Formula & Symmetry & System & Theory & Remark & Result \\
\hline
Ca5V3O13 & P-3, #147 & - & r2SCAN+U & - & density 3.27 g/cc \\
(110)-oriented L21 Cu2TiIn surface & - & - & r²SCAN & on (110), with the saddle 0.13 eV below the gas & activation barrier E_a for dissociative adsorption of H2(g) calculated with the r2SCAN functional 0 eV \\
barium trititanate & C2/c, #15 & - & r²SCAN & - & volume 12.2 Å^3/atom \\
Hf2RuBi2 & I4/mmm, #139 & - & r²SCAN & - & rigidity modulus 18 GPa; elastic modulus (E) 47 GPa \\
TlLa8Ga3N12 & P-1, #2 & - & r2SCAN+rVV10 & - & rigidity modulus 62 GPa; elastic modulus (E) 159 GPa \\
CeCoSn2 & P21/m & (111) surface & r²SCAN & on (111), N next to Ce and Sn, H to Ce and Co & r2SCAN energy of NH3 fragments coadsorbed on neighboring sites -0.20 eV \\
Ni4B3 & C2221 & (111) surface, no spin & r²SCAN & - & surface energy per unit area 2.35 J/m^2 \\
Zr3Pb2N2 & R-3m & - & r²SCAN & - & density 8.94 g/cc; signed distance to the hull of all other phases (positive above) 94 meV atom⁻¹; cohesive energy of the solid 5.73 eV/atom; electronic DOS g(E_F) 0.61 per eV per atom \\